Simulation summary

formula & symmetry & system & functional & remark & result \\
\hline
Ba2IrO4 & P4/mmm & Cl substituting for O, 1 in 16 & DFT (PBEsol) & not the ground state; doubtful: the moment doesn't fit the electron count, so bands are partly filled on this k-mesh & mean density of states in a window of roughly ±0.4 eV centred on E$_{F}$ 0.432 states/eV per atom; spin polarisation near the Fermi level -14.01 %; net spin magnetisation per cell 10.4 μB; maximum site-projected spin moment 1.184 μB \\
tetragonal Y$_{4}$Au$_{3}$Zn & P4/mmm, no. 123 & - & rev-vdW-DF2 & - & mean density of states in a window of roughly ±0.4 eV centred on E$_{F}$ 0.719 states/eV per atom \\
tetragonal Au$_{5}$SiSb & P4/mmm, no. 123 & substitutional platinum impurity at the gold site (12-fold site), 1 in every 20 substituted & DFT (PBEsol) & - & mean density of states in a window of roughly ±0.4 eV centred on E$_{F}$ 0.277 states/eV per atom \\
trigonal TaNbC & P3m1, no. 156 & - & hybrid DFT (HSE06) & - & mean density of states in a window of roughly ±0.4 eV centred on E$_{F}$ 0.191 states/eV per atom \\
tetragonal Co$_{8}$Ge & I4/mmm, no. 139 & neutral missing cobalt atom (next to 10 Co and 2 Ge), 27 atoms/cell & r2SCAN+rVV10 & - & mean density of states in a window of roughly ±0.4 eV centred on E$_{F}$ 0.757 states/eV per atom; spin polarisation near the Fermi level -61.61 %; net spin magnetisation per cell 40.94 μB; maximum site-projected spin moment 1.936 μB \\
hexagonal Hf$_{5}$Si$_{3}$ & P6$_{3}$/mcm, no. 193 & substitutional iron impurity at the silicon site, 16.7% Fe substitution & DFT (r2SCAN) & doubtful & mean density of states in a window of roughly ±0.4 eV centred on E$_{F}$ 0.585 states/eV per atom; net spin magnetisation per cell 2.315 μB; maximum site-projected spin moment 2.493 μB \\
cubic perovskite BaMoO3 & Pm-3m & K substituting for Ba, 25% K & r2SCAN+SOC & - & mean density of states in a window of roughly ±0.4 eV centred on E$_{F}$ 0.367 states/eV per atom \\
Cr3Si-type V$_{3}$Ge & - & neutral missing germanium atom, 32 atoms/cell & DFT (PBEsol) & - & mean density of states in a window of roughly ±0.4 eV centred on E$_{F}$ 1.340 states/eV per atom \\
triclinic Rh$_{2}$Cu$_{5}$ & P$\bar{1}$, no. 2 & substitutional platinum impurity at the copper site (next to 8 Cu and 4 Rh), 1 in every 20 substituted & optPBE-vdW & - & mean density of states in a window of roughly ±0.4 eV centred on E$_{F}$ 0.989 states/eV per atom \\
tetragonal HfTaV$_{2}$Ge$_{2}$ & P4mm, no. 99 & substitutional zirconium impurity at the hafnium site, 1 in every 4 substituted & DFT-LDA & - & mean density of states in a window of roughly ±0.4 eV centred on E$_{F}$ 0.509 states/eV per atom \\
tetragonal FeRh$_{4}$AuGa$_{2}$ & P4/mmm, no. 123 & neutral iron on the gallium site (next to 4 Fe and 8 Rh), 32 atoms/cell & r2SCAN-L & - & mean density of states in a window of roughly ±0.4 eV centred on E$_{F}$ 0.708 states/eV per atom; spin polarisation near the Fermi level -2.39 %; net spin magnetisation per cell 22.44 μB; maximum site-projected spin moment 3.118 μB \\
cubic PbNbO$_{3}$ & Pm$\bar{3}$m, no. 221 & - & DFT (PBEsol) & - & mean density of states in a window of roughly ±0.4 eV centred on E$_{F}$ 0.354 states/eV per atom \\